First-principles data

compound	symmetry	case	method	remark	result	observed
Ga2 In1 Sn3	I4̄m2, No. 119	-	DFT (PBEsol)	-	calculated band gap 0.00 eV	-
GaAl5Sb6	P3m1	neutral Sb vacancy (site 4 of 6), 48-atom cell	DFT (LDA)	-	mean outward shift of the defect site's first shell of neighbours -0.507 Å; largest shift of a host atom 1.088 Å	-
Sn3Si5GeC9	P31m	-	DFT (LDA)	-	formation energy 0.31 eV per atom	-
ordered Hf₀.₅Zr₀.₅O₂	C2/m, No. 12	sheet, 1 ML	LDA (VWN)	-	calculated band gap 4.34 eV	-
HfZrTiSiO8	Imm2	-	hybrid DFT (HSE06)	-	calculated band gap 3.83 eV	-
ordered Ge₀.₅Si₀.₅O₂	P2₁/c, No. 14	-	PBE0@PBE	-	calculated smallest direct gap 5.730 eV	-
Sr6MgCdIr2O12	R32	-	DFT (r2SCAN)	-	calculated band gap 0.00 eV	-
rock salt NaI	-	(110)-oriented surface, thickness t = 4.5 Å	PBE+D3(BJ)	-	ionization potential 5.80 eV	NaI (Fm-3m): ionisation energy = 7.3 eV (photoemission threshold)
La1 Pb1 Si1 Zn3	P6₃/mmc, No. 194	-	DFT (PBEsol)	-	calculated band gap 0.00 eV	-
Nb2 O15 Ta4	Cm, No. 8	-	MACE-MPA-0 (machine-learned potential)	-	formation energy -2.87 eV per atom	-
TaPO	P21/c	(010) surface, 5.7 Å film	DFT (PBE)	-	surface energy 1.05 J/m²	-
C3 Ge1 Si3 Sn1	P3m1, No. 156	-	PBEsol+D3(BJ)	-	density of states within about 0.4 eV of the Fermi level 0.138 states/eV per atom	-
Nb4C3N	Fmm2	neutral N-on-C antisite (site 1 of 2), 24-atom cell, from the pure elements	DFT (PBE)	-	formation energy -2.08 eV	-
Mo1 S6 W2	-	neutral Mo-on-S antisite defect (Mo_S) (next to 2 Mo and 1 W) in a sheet, 27-atom supercell, elemental reference states	DFT (PBEsol)	-	formation energy 5.85 eV	-
beta-PdCu	-	(110)-oriented surface, thickness t = 8.5 Å	DFT (r2SCAN)	-	work function 5.07 eV	-
C1 Hf1 N1 Ti1	P4/mmm, No. 123	(110)-oriented surface, thickness t = 11.1 Å	PET-OMat-S (machine-learned potential)	-	surface energy 1.31 J/m²	-
Hf1 N3 Ti2	P3̄m1, No. 164	neutral B in an interstitial position (Bᵢ), 24-atom supercell, elemental reference states	DFT (PBE)	-	formation energy 4.95 eV	-
As1 Be1 K4 P1	R3m, No. 160	-	PET-MAD-S 1.6 (machine-learned potential)	-	formation energy -0.55 eV per atom	-
ScGe2SbTe5	P3m1	neutral Sb-on-Ge antisite (site 1 of 2), 36-atom cell, from the pure elements	rev-vdW-DF2	-	formation energy 0.77 eV	-
Ta2TiC3	I4/mmm	(110) surface, 8.8 Å film	DFT (PBEsol)	doubtful	work function 3.74 eV	-
Al1 Na1 O2	Pna2₁, No. 33	(010)-oriented surface, thickness t = 10.6 Å	DFT (PBE)	-	electron affinity 2.62 eV	-
zinc blende GdO	-	-	MACE-MPA-0 (machine-learned potential)	not the ground state	volume 19.3 Å³ per atom	-
B27-TiB	-	neutral H in an interstitial position (Hᵢ), 32-site supercell	DFT (PBEsol)	-	density of states within about 0.4 eV of the Fermi level 0.494 states/eV per atom	-
Hf1 O2	P4₂/nmc, No. 137	Sn atom occupying a Hf lattice site (Sn_Hf), 1 out of 8	DFT (PBEsol)	-	lattice constant a 3.561 Å; lattice constant c 5.130 Å; mean distance from the doped site to its 8 nearest neighbours 2.237 Å; change in volume per atom 0.519 %	-
MnP-type PdSn	-	-	DFT (r2SCAN)	-	lattice constant a 6.155 Å; lattice constant b 3.918 Å; lattice constant c 6.476 Å; density 9.576 g/cm³; mean distance to the nearest neighbour 2.668 Å; shortest distance between two atoms 2.668 Å	a = 6.13 Å (oP8, on the paper's own axes)
In1 N4 Sc2 Y1	P4mm, No. 99	Zr atom occupying a Sc lattice site (Zr_Sc) (site 1 of 2), 1 out of 8	DFT (PBEsol)	-	lattice constant a 3.273 Å; lattice constant c 9.285 Å; mean distance from the doped site to its 6 nearest neighbours 2.267 Å; change in volume per atom 0.221 %	-
Br2 Co1 Cr1 S2	Pmm2, No. 25	-	HSE03	-	largest spin moment on one atom 2.807 μB	-
Al1 As1 In1 Sb1	R3m, No. 160	-	DFT (PBE)	-	volume 29.8 Å³ per atom	-
Cl1 H1 Na2	-	(11-20) film, approximately 7 Å thick, {110} in cubic notation	DFT (PBE)	-	ionization potential 4.83 eV	-
rock salt InN	Fm3̄m, No. 225	-	DFT (PBE)	doubtful: so small a gap may close between the k-points	calculated band gap 0.03 eV	InN (P63mc): band gap = 0.7 eV (300 K, direct)
Al1 B1 Sb2	R3m, No. 160	neutral vacancy on the Al sublattice (V_Al), 28-atom supercell, elemental reference states	DFT (r2SCAN)	-	formation energy 1.06 eV	-
Mo6 Ti1	P1̄, No. 2	neutral vacancy on the Mo sublattice (V_Mo) (next to 8 Mo), 28-atom simulation cell, Ti-rich chemical potentials	PET-OMAD-S (machine-learned potential)	-	formation energy 3.10 eV	-